Computed values

Formula & Case & Functional & Remark & Stacking energy relative to AbBcA BcAaB [meV per unit cell] & Interlayer separation measured between the facing planes of atoms [Å] & Interlayer shear frequency ωS in the rigid-layer model [cm-1] & Layer-breathing mode (LBM) frequency for rigid layers [cm-1] \\
\hline
bilayer of α-In2Se3-type Al2Te3 (fourfold side up) on α-In2Se3-type Al2Te3 (fourfold side down) in AbBcA CaBbC stacking & sites labeled bottom to top, uppercase for anions and lowercase for cations & r²SCAN+rVV10 & not checked against measurements & 10.27 & 3.555 & 10.6 & 20.7 \\